{"formula": "hydroxylated hexagonal La2O3(0001), with 10.0 OH per nm²", "case": "surface O atom (bonded to 5 La; 3.2 Å below the surface's top heavy atom; one of 4 alike)", "xc": "r2SCAN+rVV10", "remark": "one of several forms of this termination; the surface is metastable, as it has a lower form", "d_min(O–La) [Å]": 2.38, "maximum O–La bond length [Å]": 3.06}